[LAK on r2SCAN geometries] amorphous InGaZnO4 (cooled at 270 K/ps), O atom (bonded to 1 In, 1 Ga and 2 Zn; 3.05 Å from the defect) at an O vacancy holding one H (charge +1; as H on metal; the missing O was bonded to 2 In and 2 Zn; nearest metals Zn at 2.0 Å, Zn at 2.0 Å, In at 2.1 Å, Zn at 3.2 Å and Ga at 3.3 Å) (remark: such values missed their lab check; a learned potential made the glass; includes a lasting rearrangement of the glass): quadrupole coupling C_Q of ¹⁷O = -1.69 MHz